* α-cristobalite SiO2(101) surface with 4.9 single silanol groups per nm², N atom (in C2H9N2Si; bonded to 2 C and Si; accepting an H bond from O) of the adsorbed product of the step O-SiH(NMe2)2* + NH3 → O-SiH(NH2)(NMe2)* + HNMe2 (earlier: SiH(NMe2)3 binds at O-H and loses NMe2 as HNMe2), surface coverage 0.61 nm⁻²: r2SCAN on r2SCAN+rVV10 geometries (remark: the product may have lower forms) initial-state Bader charge of N (no core hole) -1.54 e, Bader charge on N in the core-hole state, including the charge of the hole -1.32 e, gain in QTAIM electron population of the adsorbate due to the core hole (exaggerates the charge transfer) 0.12
* clean (10-10)-oriented AlN surface, N atom (in C8H24N4Ta; bonded to 2 C and Ta, and to Al of the surface; one of 2 alike) of reacted Ta(NMe2)5 (split into C8H24N4Ta (on Al and N) and C2H6N (on Al)), surface coverage 0.59 nm⁻²: r2SCAN on r2SCAN+rVV10 geometries (remark: other products may be lower) initial-state Bader charge of N (no core hole) -1.38 e, Bader charge on N in the core-hole state, including the charge of the hole -1.27 e, gain in QTAIM electron population of the adsorbate due to the core hole (exaggerates the charge transfer) 0.20, initial-state ΔBE(N 1s) range across like atoms (max − min) 0.11 eV
* hydroxylated m-ZrO2(-111) at a bridging OH coverage of 4.5 nm⁻², N atom (in C4H12N2Zr; bonded to 2 C and Zr; accepting an H bond from O) of the adsorbed product of the step O-H* + O-Zr(NMe2)3* → (O)2Zr(NMe2)2* + HNMe2 (earlier: Zr(NMe2)4 binds at O-H and loses NMe2 as HNMe2), surface coverage 0.75 nm⁻²: r2SCAN on r2SCAN+rVV10 geometries (remark: the product may have lower forms) initial-state Bader charge of N (no core hole) -1.31 e, Bader charge on N in the core-hole state, including the charge of the hole -1.21 e, gain in QTAIM electron population of the adsorbate due to the core hole (exaggerates the charge transfer) 0.24
* amorphous HfO2 sandwiched between two Pt(111) electrodes, added N atom (bonded to 3 Pt at 1.96 to 1.98 Å and 1 Hf at 2.22 Å; 0.9 Å outside the electrode's outer plane) at interstitial N (0.9 Å outside the electrode's outer plane) in a stack: r2SCAN (remark: one small model of the interface; the stack has a lower, rebuilt form) ground-state atoms-in-molecules (AIM) charge on N -0.94 e
* osmium (space group #194), (0001) intrinsic stacking fault of type I2 with an N interstitial: r2SCAN Q_Bader(N), lowest-energy fault site -1.24 e, nearest-neighbor distance of N at the most stable fault site 2.061 Å, Bader charge of N far from the fault -1.12 e, shortest interatomic distance to N at a site far from the fault 1.861 Å, defect relaxation volume away from the fault, in the bulk-like region 10.2 Å3
* pristine β-Si3N4(10-10), surface N atom (bonded to 3 Si, and to Hf of the adsorbate; 0.2 Å above the adsorbate-free surface's top heavy atom) beside reacted Hf(NMe2)4 (split into C6H17HfN3 (on N and Si), H (on N) and C2H6N (on Si)), surface coverage 0.76 nm⁻²: r2SCAN on r2SCAN+rVV10 geometries (remark: other products may be lower) initial-state Bader charge of N (no core hole) -2.27 e, Bader charge on N in the core-hole state, including the charge of the hole -1.72 e
* (0001)-oriented α-Al2O3 with its surface hydroxylated to 15.3 bridging OH per nm², N atom (in a molecule with no bond to the surface; bonded to 2 C and Si; accepting an H bond from O) of intact adsorbed trimethyl(pyrrolidino)silane, surface coverage 0.73 nm⁻²: r2SCAN on r2SCAN+rVV10 geometries initial-state Bader charge of N (no core hole) -1.48 e, Bader charge on N in the core-hole state, including the charge of the hole -1.30 e, gain in QTAIM electron population of the adsorbate due to the core hole (exaggerates the charge transfer) 0.08
* metal-insulator-metal stack of amorphous HfO2 and amorphous SiO2 with TiN(001) electrodes (oxygen excess of 1.7 nm⁻²), added N atom (bonded to 1 Si at 1.67 Å and 1 Ti at 1.72 Å with an angle of 157°; 2.1 Å into the amorphous SiO2 from the electrode's outer plane) at N on O's site (2.1 Å into the amorphous SiO2 from the electrode's outer plane) in a stack: r2SCAN (remark: one small model of the interface; the stack has a lower, rebuilt form) ground-state atoms-in-molecules (AIM) charge on N -1.69 e, on-site electron population difference, core-hole state minus ground state, in bands within ~1 eV of EF -0.01
* Si(100)-(2×1), with one NH2 and one H on each dimer, and every NH2 on the same side of the row, surface N atom (bonded to 2 H and Si, and to Zr of the adsorbate; 0.1 Å below the adsorbate-free surface's top heavy atom) beside intact adsorbed Zr(NMe2)4, coverage 0.85 per nm²: r2SCAN on r2SCAN+rVV10 geometries initial-state Bader charge of N (no core hole) -1.63 e, Bader charge on N in the core-hole state, including the charge of the hole -1.46 e
* 2H-molybdenum disulfide (space group #194), Ti_Mo–N_S center, 2H polytype, at the measured lattice, charge -1, atom: N with 1 Ti at 1.97 Å and 2 Mo at 1.98 Å, part of the defect: r2SCAN ground-state partial charge on nitrogen from Bader analysis -1.15 e
* wurtzite gallium nitride, Li_i–Be_Ga center, charge state 0: r2SCAN QTAIM charge of a single N atom 1.6 Å away from the defect centre -1.75 e, mean QTAIM charge q(N) of 2 atoms 1.8 Å from the centre of the defect -1.75 e, mean QTAIM charge q(Ga) of 4 atoms 2.7 Å from the centre of the defect 1.57 e, QTAIM charge of a single N atom 2.7 Å away from the defect centre -1.78 e, mean QTAIM charge q(N) of 2 atoms 2.9 Å from the centre of the defect -1.66 e, QTAIM charge of a single N atom 3.1 Å away from the defect centre -1.62 e
* adsorbate-free Cu (111) facet, N atom (bonded to 2 C and Ti; N-C 1.45 Å, N-Ti 1.94 Å) of intact adsorbed Ti(NMe2)4, surface coverage 0.67 nm⁻²: r2SCAN on r2SCAN+rVV10 geometries initial-state Bader charge of N (no core hole) -1.23 e
* BN (space group F-43m), Be on B's site, charge -1, atom: N with 3 B at 1.52 Å and 1 Be at 1.65 Å, 1.6 Å from the defect: r2SCAN ground-state partial charge on nitrogen from Bader analysis -2.25 e, change in N Bader charge relative to the perfect crystal -0.06 e
* Ir(111), with a quarter layer of O in fcc hollows (2×2), N atom (bonded to H, and to 3 Ir of the surface) of intact adsorbed NH, coverage 0.98 per nm²: r2SCAN on r2SCAN+rVV10 geometries initial-state Bader charge of N (no core hole) -0.97 e, Bader charge on N in the core-hole state, including the charge of the hole -1.08 e, gain in QTAIM electron population of the adsorbate due to the core hole (exaggerates the charge transfer) 0.93
* O(2×1)/Mo(110) with threefold-hollow adsorption at θ_O = 0.5, N atom (in C9H24HfN3; bonded to 2 C and Hf, and to Mo of the surface) of reacted Hf(NEtMe)4 (split into C9H24HfN3 (on Mo and O) and C3H8N (on Mo)), surface coverage 0.55 nm⁻²: r2SCAN on r2SCAN+rVV10 geometries (remark: other products may be lower) initial-state Bader charge of N (no core hole) -1.27 e, Bader charge on N in the core-hole state, including the charge of the hole -1.20 e, gain in QTAIM electron population of the adsorbate due to the core hole (exaggerates the charge transfer) 0.48
* amorphous HfO2 with 6.7 OH per nm², N atom (bonded to 2 C and Mo, and to Hf of the surface) of intact adsorbed Mo(NMe2)4, coverage 0.84 per nm²: r2SCAN on r2SCAN+rVV10 geometries (remark: one small patch, and a learned potential made the glass; a lower magnetic state wasn't used; at best metastable, as a reacted form is lower) initial-state Bader charge of N (no core hole) -1.22 e, Bader charge on N in the core-hole state, including the charge of the hole -1.18 e, gain in QTAIM electron population of the adsorbate due to the core hole (exaggerates the charge transfer) 0.18